When an O atom (bonded to 1 Ti at 1.87 Å and 2 Zr at 2.12 to 2.22 Å; 2.8 Å from the defect's centre; 1.9 Å into the amorphous ZrO2 from the electrode's outer plane) at F on O's site (1.9 Å into the amorphous ZrO2 from the electrode's outer plane) in a stack of TiN(001)/a-ZrO2/TiN(001) stack with 5.2 extra O atoms per nm² is calculated with PBEsol ΔSCF on r²SCAN geometries (remark: atoms' shifts narrowly missed their lab check; one small model of the interface; the oxide's binding energies are probably too high), the core-level O 1s binding energy (from the Fermi level, calibrated to one measured line) is 530.13 eV. We ran HSE06 ΔSCF on r²SCAN+rVV10 geometries on a surface O atom (bonded to 2 H and Hf; 0.2 Å above the adsorbate-free surface's top heavy atom) beside intact adsorbed Co(CO)3(NO) on hydroxylated m-HfO2(-111) with terminal and bridging OH coverages of 2.3 and 2.3 nm⁻² (coverage 0.76 per nm²) (remark: its lab check passed, but had no case like this; a bond of the surface opens) and found that its core-level O 1s binding energy (from the vacuum level of the adsorbate-free surface, calibrated to one measured line) is 539.81 eV and its core-level O 1s binding-energy shift (relative to the substrate's own line) is 4.62 eV.